We ran r2SCAN ΔSCF on r2SCAN+rVV10 geometries on a C atom (bonded to H, C and N; one of 2 alike) of intact adsorbed 1,3-dimethylimidazol-2-ylidene on hydroxylated monoclinic ZrO2(-111), with 4.5 bridging OH per nm² (coverage 0.75 per nm²) (remark: its lab check passed, but had no case like this; a bond of the surface opens) and found that its BE(C 1s) relative to E_vac of the surface prior to adsorption (single-line experimental calibration) is 290.87 eV.

When an O atom (bonded to 2 Ga and 1 Zn; 3.47 Å from the defect) at interstitial H (charge -1; as a hydroxyl; nearest metals Ga at 2.4 Å, Zn at 2.4 Å, In at 2.7 Å, Ga at 3.0 Å and Ga at 3.0 Å) in non-crystalline In–Ga–Zn oxide with [In]:[Ga]:[Zn] = 1:3:2 is calculated with LAK on r2SCAN geometries (remark: such values missed their lab check; a learned potential made the glass; metals trap two of the electrons, and in HSE06 such forms are almost never as stable as charge +1), the C_Q(¹⁷O) is 5.74 MHz.